1. Fe$_3$NiLi$_4$O$_8$ [Cm]: r²SCAN ΔE$_f$ -1.80 eV per atom
2. ZnCu$_2$Mn [P4/mmm]: r²SCAN largest site-resolved magnetic moment 3.85 μB, saturation magnetization 0.00 T, spin polarization ratio at the Fermi energy (absolute value) 0.0 %, min(E$_{non}$-FM) − E$_{FM}$ -143 meV per magnetic atom
3. ZnMnBaP$_2$ [P4$_2$/mmc], transition: Néel: r2SCAN fit to orders Weiss temperature θ from a fit to spin-configuration energies -1216 K, magnon bandwidth from energy mapping 120 meV, magnon velocity from energy mapping 47.4 km s⁻¹
4. KNa2Cu3Te3 [P4/nmm]: HSE calculated direct band gap 1.72 eV
5. VP4 [C2/c]: r2SCAN+rVV10 ΔE$_f$ -0.46 eV per atom
6. Zn$_2$BaSi$_2$ [I4/mmm]: r2SCAN+rVV10 ΔE$_f$ -0.37 eV per atom
7. PbBrCl [P-62m]: r2SCAN+rVV10 magnetic moment per atom 0.00 μB per atom
8. Li3FeSb2 [I-42d]: r²SCAN mass density 4.11 g cm⁻³, energy relative to competing phases 101 meV/atom, cohesive energy (E$_{coh}$) 2.81 eV per atom
9. ReCuO$_4$ [I$\bar{4}$], species: H2O: r²SCAN negative of the reaction energy for H$_2$O uptake 0.68 eV per molecule, H$_2$O uptake by weight in the first reaction step 11.5 %
10. Hg$_2$Li$_2$K$_4$S$_5$ [Imm2]: r2SCAN+rVV10 ΔE$_f$ -1.04 eV per atom
11. RhCaF$_6$ [R$\bar{3}$]: r²SCAN mass density 3.66 g cm⁻³, energy relative to competing phases -31 meV/atom, cohesive energy (E$_{coh}$) 4.27 eV per atom
12. In$_2$Se$_2$S [R$\bar{3}$m]: r²SCAN optical dielectric constant calculated with r2SCAN 8.87
13. MnLiSb [P4/nmm]: GGA-PBE magnetic moment per atom 0.00 μB per atom
14. ScBC [P6$_3$/mmc]: r²SCAN calculated band gap 0.00 eV
15. Ba2FeMoO6 [P4/mmm]: r²SCAN (remark: the magnetic order is undecided) min(E$_{non}$-FM) − E$_{FM}$ 0.0 meV per magnetic atom
16. Zr4NiZn [I422]: r²SCAN bulk elastic modulus 114 GPa
17. V$_4$Li$_2$O$_9$ [P4/n]: r2SCAN+U+rVV10 magnetic moment per atom 0.00 μB per atom
18. Ir$_3$EuB [Fd$\bar{3}$m]: r²SCAN mass density 14.08 g cm⁻³, energy relative to competing phases 563 meV/atom, cohesive energy (E$_{coh}$) 5.97 eV per atom, electronic density of states at the Fermi level N(E$_F$) 0.94 per eV per atom
19. SnHfBa$_2$O$_6$ [I4/mmm]: r²SCAN mass density 7.74 g cm⁻³, energy relative to competing phases -6 meV/atom, cohesive energy (E$_{coh}$) 6.15 eV per atom
20. NaLi3N4 [Pmma], no spin: r²SCAN volume 10.7 Å³ per atom
21. AuLi$_3$Na$_2$S$_3$ [Aem2]: DD-r2SCANH with spin-orbit coupling DD-r2SCANH minimum direct gap minus fundamental gap 0.00 eV
22. Os$_5$Nb$_3$H$_2$ [Cmmm]: r²SCAN mass density 15.97 g cm⁻³, cohesive energy (E$_{coh}$) 6.49 eV per atom, electronic density of states at the Fermi level N(E$_F$) 0.50 per eV per atom
23. As$_2$TeSe$_2$ [R3m]: diffusion Monte Carlo on cohesion (with LDA's fixed nodes) diffusion Monte Carlo cohesive energy 2.65 eV per atom
24. Ca$_2$SrP$_2$ [P$\bar{3}$m1]: r2SCANh calculated direct band gap 2.82 eV, mass density 2.66 g cm⁻³, energy relative to competing phases -44 meV/atom